With r²SCAN+rVV10, we obtain for Au adatom on a free-standing 1T-ZrS2 monolayer with a nearest-neighbour S divacancy across the layer, one vacancy in the top and one in the bottom face (where the atom settles on the sheet) a QTAIM charge of Au of -0.62 e, a Hirshfeld magnetic moment of Au of 0.02 μB, a total spin moment M_tot of 1 μB and a d_min(Au–Zr) of 2.81 angstrom.
With r²SCAN+rVV10, we obtain for the reaction Cl* → Cl(g) (desorption of a radical) at a surface Ga atom on 2×2-reconstructed GaN(0001) with N adatoms and H termination outside the reaction site (A = 1.05 nm² per surface cell) (remark: not checked against measurements) an E_des of 5.02 eV.
With DFT (r2SCAN), we obtain for wurtzite AlN alloyed with Y at 16.7% of the cation sites ((0001)-oriented film at +1% biaxial strain, single Al40Y8N48 special quasirandom structure) (remark: the same calculation in r2SCAN+rVV10 missed its lab check) a squared thickness-mode coupling factor k_t² of 11.5 %.
With RPBE on r²SCAN geometries, we obtain for slip by 1/2[1-10] on the (111) plane in CoSi2 (cobalt disilicide) in Fm-3m (glide-plane interlayer distance 1.57 Å, biaxially stretched by 2% parallel to the slip plane) (remark: not checked against measurements) an unstable stacking fault energy γ_usf with relaxation only normal to the slip plane of 1394 mJ/m².
Calculations on the Ga_{i} defect in Si (silicon) (most stable configuration on the diffusion path) with hybrid DFT (HSE06) (remark: the same calculation in r2SCAN missed its lab check) yield a one third of the trace of the isotropic elastic dipole tensor, Tr(P)/3, in the +1 charge state with the Fermi energy at the valence-band edge (positive if the defect expands the lattice) of 9.1 eV.
Calculations on Cl atom transfer from adsorbed SiCl4 to the Si-terminated C54-TiSi2(111) surface, leaving SiCl3* with RPBE//rev-vdW-DF2 (remark: not checked against measurements) yield a reaction energy with each species adsorbed separately of -0.22 eV.
With PBEsol on HSE06 geometries, we obtain for Fe on Si's site in β-Si3N4 in P63/m (charge 0, spin 2, about Cs symmetry, nucleus: Si with 4 N at 1.73 to 1.74 Å, 3.02 Å from the atom with the most spin) (remark: the ground state is unsure; the isotropic part lacks core polarization) an isotropic part of the ²⁹Si hyperfine tensor of -3.11 MHz and a ²⁹Si dipolar hyperfine coupling T (A∥ = a_iso + 2T) of -0.69 MHz.
With ωB97M-V//PBE0-D3(BJ), we obtain for gaseous TaMe2 (remark: a ground state's spin is unsure) a ground-state 2S+1 of 2.